{"formula": "gas-phase ion-pair formation e⁻ + SnMe(OH)3 → SnMe(OH)2⁺ + OH⁻ + e⁻", "xc": "PBE0-D3(BJ)//ωB97X-D3(BJ)", "remark": "not checked against measurements", "Eth (thermochemical, 0 K) [eV]": 9.40}
{"formula": "the gas-phase dissociative ionization e⁻ + HfF(NMe2)2 → Hf(NMe2)2⁺ + F + 2 e⁻", "xc": "ωB97M-V//ωB97X-D3(BJ)", "remark": "not checked against measurements", "Eth (thermochemical, 0 K) [eV]": 12.52}
{"formula": "O vacancy in the vicinity of the a-In3GaZn2O8/a-HfO2 interface", "case": "2.8 Å into the amorphous In3GaZn2O8 from interface 2, at a site bonded to 3 In + 1 Zn, Fermi level at the VBM of amorphous In3GaZn2O8, against O2 molecules", "xc": "DFT-HSE06", "remark": "one site in one model; a lower structure may be missing; not checked against measurements", "formation energy (q = +2) [eV]": -0.51}
{"formula": "the gas-phase dissociation B(allyl)Cl2⁺ → B(allyl)Cl + Cl⁺", "xc": "ωB97M-V//ωB97X-D3(BJ)", "remark": "not checked against measurements", "0 K dissociation energy [eV]": 8.24}
{"formula": "alpha-Al2O3", "sg": "R-3c", "case": "F on O's site next to interstitial H, charge -1, spin 1/2, about C1 symmetry, nucleus: H with 1 Al at 1.58 Å, part of the defect, 2.17 Å from the atom with the most spin", "xc": "DD-PBE0 on HSE06 geometries", "remark": "this charge is never the stable one", "isotropic component of the ¹H hyperfine tensor [MHz]": 46.4, "¹H anisotropic hyperfine constant b (A∥ = a + 2b) [MHz]": 14.6, "net unpaired spin inside the atomic Voronoi polyhedron [electrons]": 0.144}
{"formula": "Al3Sc", "sg": "Pm-3m, cubic", "case": "vacant Sc site at the coherent twin boundary lying on the (111) plane, a mirror twin, relative to its site in the bulk", "xc": "r²SCAN (VASP)", "remark": "not checked against measurements; the reference site may not be converged", "site energy at 0.0 Å from the fault center with 12 Al neighbors [eV]": -0.098, "site energy at 2.3 Å from the fault center with 12 Al neighbors [eV]": -0.123, "site energy at 4.7 Å from the fault center with 12 Al neighbors [eV]": 0.031}
{"formula": "CHC* → CH* + C* on N-precovered Ru(0001) (3.9 N/nm²)", "case": "1.02 nm² cell", "xc": "r²SCAN+rVV10//rev-vdW-DF2", "remark": "the same calculation in rev-vdW-DF2 missed its lab check on clean surfaces' barriers; the layer rearranges into a higher form than its reference, and a lower one may exist; the search may have missed a lower arrangement of the layer", "Ea from the adsorbed reactant [eV]": 1.25, "reverse activation barrier from the separately adsorbed products [eV]": 0.92, "change in transition-state energy from the clean surface, with both energies relative to the gas [eV]": 1.05}
{"formula": "InGaZnO4 (space group R3m) doped with 3.1×10²¹ cm⁻³ W on 25% of the Ga sites", "case": "crystal with Ga and Zn in separate layers, periodic array of neutral dopants, at the undoped r2SCAN lattice, a competing form, site symmetry 3m", "xc": "DFT-r2SCAN", "remark": "not checked against measurements", "energy relative to the preferred form with site symmetry m [eV]": 0.06, "mean radius R1 of the first coordination shell of W [Å]": 1.993, "shortest W nearest-neighbor distance [Å]": 1.947, "largest distance from W to a nearest neighbor [Å]": 2.080, "shift of W away from its nominal lattice site [Å]": 0.02, "total magnetization per dopant atom [μ_B]": 2.31}
{"formula": "α-cristobalite SiO2(101) with 4.9 single silanols per nm²", "case": "reaction O-Ru(EtCp)* + N2H4 → O-Ru(NHNH2)* + EtCpH (co-reactant's ligand exchange; following O-H* + Ru(EtCp)(dmpd) → O-Ru(EtCp)* + Hdmpd; the grafted Ru is bonded to one O and one OH of the surface; dmpd = 2,4-dimethylpentadienyl), 1.63 nm² cell", "xc": "RPBE//r²SCAN+rVV10", "remark": "not checked against measurements; the reference surface relaxed to a lower form", "adsorption energy of the reactant before it reacts (negative values mean binding) [eV]": -0.96, "overall reaction energy, from separated reactants to separated products [eV]": 1.82, "best-site reaction energy including product desorption, from separated reactants to separated products (best of the sites found) [eV]": 1.64, "energy change from separated reactants to products still adsorbed on the surface [eV]": 0.06, "energy required to desorb the gaseous product [eV]": 1.76}
{"formula": "wurtzite Al0.67Sc0.33N doped with Be on 12.5% of cation sites and charge-compensated by vacancies on 4.17% of the N sites", "case": "stress-free, one quasi-random Al26Sc16Be6N46 cell", "xc": "DFT-HSE06", "remark": "not checked against measurements", "cell parameter a [Å]": 3.274, "unit-cell dimension along the c axis [Å]": 4.850}
{"formula": "non-crystalline SiBCN with 8 atom % H (represented by Si28B24N54C8H10)", "case": "reaction Si-N + NH3 → Si-NH2 + H-N of one molecule with one Si-N bond, at one 1.84 Å bond picked for a low transition state and for a low product, with the attacked Si bonded to 4 N, and the leaving N to 3 Si at angles of 108° and 129° to the bond", "xc": "PBE0-D3(BJ) on r²SCAN+rVV10 geometries", "remark": "not checked against measurements; the glass is a bond-switching model; this glass's gap and easiest reactions may be those of defects", "pre-reaction complex (PRC) formation energy from the free gas molecule and the empty glass host [eV]": -1.38}
{"formula": "bare Si(100) p(2×2) surface with tilted dimers", "case": "O atom (bonded to H and C) of intact adsorbed acetylacetone (enol), coverage 0.85 per nm²", "xc": "HSE06 ΔSCF on r²SCAN+rVV10 geometries", "remark": "not checked against measurements; at best metastable, as a reacted form is lower", "core-level O 1s binding-energy shift (relative to O bonded to H and C in gaseous Hacac) [eV]": -1.67}
{"formula": "amorphous indium gallium zinc oxide with an atomic ratio of In:Ga:Zn = 3:2:1", "case": "O atom (bonded to 3 In and 1 Zn; 3.61 Å from the defect) at interstitial H (charge -1; as a hydroxyl; nearest metals In at 2.6 Å, In at 2.7 Å, In at 2.9 Å, In at 2.9 Å and Ga at 3.2 Å)", "xc": "LAK on r²SCAN geometries", "remark": "such values missed their lab check; a learned potential made the glass; it may ionize in a larger cell; metals trap two of the electrons, and in HSE06 such forms are almost never as stable as charge +1", "¹⁷O quadrupolar coupling constant C_Q [MHz]": 3.45}
{"formula": "e + Rh(CO)(NO) → NO + Rh(CO)+ + 2e (dissociative ionization, gas phase)", "xc": "PBE0-D3(BJ)//ωB97X-D3(BJ)", "remark": "not checked against measurements", "Eth (thermochemical, 0 K) [eV]": 10.09}
{"formula": "MgO", "sg": "Fm-3m, cubic", "case": "in tension along [110], other stresses relaxed", "xc": "DFT-r2SCAN", "transverse strain along [001] at 15% tensile strain [%]": -4.3}
{"formula": "Er-doped wurtzite AlN with Er on 41.7% of cation sites", "case": "stress-free, one quasi-random Al28Er20N48 cell", "xc": "DFT-r2SCAN", "remark": "the same calculation in r2SCAN+rVV10 missed its lab check", "ion-clamped dielectric constant perpendicular to c": 5.27, "high-frequency relative permittivity ε∞ along c": 5.40}
{"formula": "pre-reactive complex in the gas-phase reaction of MoO2Br2 with Si(NH2)(OSiH3)3 to give MoO2(NH2)Br and SiBr(OSiH3)3", "case": "singlet; second reactant: a molecular model of an amino group on oxide; surface modeled: silicon oxynitride", "xc": "ωB97X-D3(BJ)", "ΔS(298 K, 1 bar) relative to separated reactants [J/(mol K)]": -241.8, "length of the additional Mo-O bond between the two reactants [Å]": 2.45, "Mayer bond order of the additional Mo–O bond between the two reactants": 0.15, "sum of Hirshfeld charges on the atoms of the first reactant [e]": -0.13}
{"formula": "gaseous GaH(PH3)", "case": "name: hydrido(phosphine)gallium", "xc": "binary-encounter-Bethe (BEB) theory on Hartree-Fock orbitals with an ωB97M-V threshold", "remark": "not checked against measurements", "8 eV total electron ionisation (EI) cross-section [Å²]": 0.0653, "10 eV total electron ionisation (EI) cross-section [Å²]": 0.764, "12 eV total electron ionisation (EI) cross-section [Å²]": 1.62, "15 eV total electron ionisation (EI) cross-section [Å²]": 2.83, "20 eV total electron ionisation (EI) cross-section [Å²]": 5.04, "30 eV total electron ionisation (EI) cross-section [Å²]": 7.54}
{"formula": "amorphous indium gallium zinc oxide with an atomic ratio of In:Ga:Zn = 2:3:1", "case": "O atom (bonded to 1 In and 2 Ga; 3.28 Å from the defect) at interstitial H (charge +1; as a hydroxyl; nearest metals Ga at 2.4 Å, Ga at 2.5 Å, Ga at 2.8 Å, Ga at 2.8 Å and In at 3.2 Å)", "xc": "DFT-r2SCAN", "remark": "not checked against measurements; a learned potential made the glass; without the cell's charged background, about 0.2 eV higher per unit of positive charge; with the core hole its sign may differ", "O 1s binding energy shift in the initial-state approximation, relative to the O mean in the pristine film [eV]": -0.40, "initial-state O 1s core-level binding energy shift relative to the same atom in the defect-free structure [eV]": 0.08}
{"formula": "hydroxylated (-111) surface of monoclinic HfO2, bearing 2.3 terminal and 2.3 bridging OH groups per square nanometre", "case": "reaction O-MoCl4* + H2O → O-MoCl3(OH)* + HCl (co-reactant's ligand exchange; following O-H* + MoCl5 → O-MoCl4* + HCl; the grafted Mo is bonded to two O of the surface), 1.31 nm² cell", "xc": "r²SCAN+rVV10", "Bader partial charge of the reacting molybdenum atom at the transition state [e]": 2.33, "Bader partial charge of the reacting chlorine atom at the transition state [e]": -0.72, "Bader partial charge of the reacting oxygen atom at the transition state [e]": -1.19, "Bader partial charge of the reacting hydrogen atom at the transition state [e]": 0.62}
{"formula": "beta-Si3N4", "sg": "P63/m, hexagonal", "case": "N on the Si site (N_{Si}), net spin 1 μB at charge -4 and 0 μB at charge -5", "xc": "DFT-HSE06", "remark": "one charge is never the lowest (negative U); the same atoms are lower as another defect; an unsure charge correction", "configuration-coordinate difference ΔQ between the q = -4 and q = -5 equilibrium geometries [amu^½ Å]": 3.50, "largest atomic displacement between the -4 and -5 charge states [Å]": 0.59}
{"formula": "Sn–O bond cleavage in Sn(OH)3-OSn(OH)3 (a cluster model of SnO2) by OH⁻ in aqueous solution", "case": "2 further explicit waters, etchant at 1 mol/L, hydrolysis", "xc": "ωB97M-V/SMD//B3LYP-D4", "remark": "this method missed its lab check; the metal has fewer neighbors than in many solids, so may react far more easily than its film; the metal may hold too few waters; ωB97M-V's barriers on metals are below measured ones; forms with a further bridge, which can be much lower, were left out", "gas-phase electronic contribution to the activation free energy at 25 °C [kJ/mol]": 31.4, "implicit-solvent correction to the activation free energy at 25 °C [kJ/mol]": 10.8, "zero-point energy contribution to the Gibbs free energy of activation at 25 °C [kJ/mol]": 1.3, "thermal enthalpy part of the Gibbs energy barrier at 25 °C [kJ/mol]": -4.0, "-TΔS term in the Gibbs free energy barrier at 25 °C [kJ/mol]": 8.6}
{"formula": "the gas-phase ion-pair formation e⁻ + MoO2(OEt) → MoO(OEt)⁺ + O⁻ + e⁻", "xc": "r²SCAN-D4//ωB97X-D3(BJ)", "remark": "not checked against measurements", "Eth (thermochemical, 0 K) [eV]": 12.71}
{"formula": "V_O in amorphous In-Ga-Zn-O (In:Ga:Zn = 1:2:1 at. ratio)", "case": "171-atom sample no. 4, Fermi level at the conduction band minimum, against ½O2", "xc": "DD-PBE0", "remark": "a learned potential made the glass; not checked against measurements", "formation energy at the most stable site in charge state +2 [eV]": 2.99, "formation energy at the most stable site in charge state 0 [eV]": 2.79}
{"formula": "Mo-site Ru at the symmetric tilt grain boundary with (112) boundary plane and [1-10] tilt axis in C11b MoSi2", "case": "one solute atom per 0.82 nm²", "xc": "DFT-r2SCAN", "remark": "not checked against measurements", "Δ(2γ_int) per solute atom in the Rice-Wang model, solute at its most stable site on either fracture surface (negative = embrittling) [eV]": -0.96, "solute-induced change in work of separation, with the solute at its most stable site on either fracture surface [J m-2]": -0.19, "free surface segregation energy E_seg (bulk MoSi2 substitutional reference, solute in its lowest-energy site on either fracture surface, exothermic negative) [eV]": -1.40}
{"formula": "electron-induced breakup of a free Zr(SH) molecule into atomic zirconium, the SH⁺ cation and 2 outgoing electrons", "xc": "ωB97M-V//ωB97X-D3(BJ)", "remark": "not checked against measurements; a ground state's spin is unsure; an atom's spin-orbit lowering may be too small; the neutral has a lower form", "Eth (thermochemical, 0 K) [eV]": 13.80}
{"formula": "parallel bilayer of GaS on H-MoTe2 midway between AbA BccB and AbA CaaC stacking", "case": "sites lettered from the bottom, anions in capitals, strained to a common lattice", "xc": "rev-vdW-DF2", "remark": "not checked against measurements; sensitive to the choice of valence shells", "energy relative to AbA BccB stacking [meV per unit cell]": 21.54, "vertical distance between the nearest atomic planes of adjacent layers [Å]": 3.433}
{"formula": "the gas-phase dissociative electron attachment e⁻ + GeH2(tBu) → GeH(tBu)⁻ + H", "xc": "CCSD(T)//ωB97X-D3(BJ)", "remark": "not checked against measurements", "Eth (thermochemical, 0 K) [eV]": 1.44}
{"formula": "amorphous indium gallium zinc oxide with an atomic ratio of In:Ga:Zn = 3:1:1", "case": "Ga atom (with a share of the trapped electrons; neighbours O at 1.85, 1.85, 1.89 and 1.91 Å; nearest metal In at 2.95 Å; 2.2 Å from the defect) at an O vacancy (charge 0; the missing O was bonded to 3 In and 1 Ga; nearest metals In at 2.1 Å, In at 2.1 Å, Ga at 2.2 Å, In at 2.4 Å and In at 2.6 Å)", "xc": "LAK on r²SCAN geometries", "remark": "such values missed their lab check; a learned potential made the glass; it may ionize in a larger cell", "gallium-71 quadrupolar coupling C_Q [MHz]": 27.6, "asymmetry parameter η of the electric field gradient tensor": 0.56}
{"formula": "amorphous silicon oxyfluoride (SiOF) whose F atomic fraction is 7% (represented by Si36F8O68)", "case": "reaction Si-F + HCl → Si-Cl + HF of one molecule with one Si-F bond, at one 1.57 Å bond picked as typical, with the attacked Si bonded to 1 F and 3 O, and the leaving F to 1 Si", "xc": "rev-vdW-DF2 on r²SCAN+rVV10 geometries", "remark": "not checked against measurements; the glass is a bond-switching model", "pre-reaction complex (PRC) formation energy from the free gas molecule and the empty glass host [eV]": -0.37}
{"formula": "bare TiC(100) slab", "case": "reaction BuSH → C4H9S* + H* (by C-H scission; BuSH = butanethiol), 1.21 nm² cell, gas at 10 Pa", "xc": "transition-state theory on rev-vdW-DF2//r²SCAN+rVV10", "remark": "this method missed its lab check on sticking probabilities; the product can fall back, so it assumes a further step that takes 1 s; with estimated vibrations", "log10 of the net rate per site in s⁻¹ at 150 °C, ignoring competing reactions": -16.5, "log10 of the net rate per site in s⁻¹ at 250 °C, ignoring competing reactions": -16.0, "log10 of the net rate per site in s⁻¹ at 350 °C, ignoring competing reactions": -15.6, "log10 of the net rate per site in s⁻¹ at 450 °C, ignoring competing reactions": -15.4}
{"formula": "cluster of 5 Ir atoms on W(110)", "case": "lowest form found, unreacted with the surface", "xc": "DFT-PBEsol", "remark": "the same calculation in r2SCAN+rVV10 missed its lab check", "energy per atom to break the cluster up completely into isolated adatoms on the surface [eV]": 0.27, "energy cost of splitting off one atom as an isolated adatom [eV]": 0.46, "E_form per atom (vs. bulk metal) [eV]": -0.32, "Eb = (E_slab + n E_atom − E_cluster/slab)/n [eV]": 8.70, "E_3 + E_2 − EN (adsorbed clusters, N the total number of atoms) [eV]": 0.84}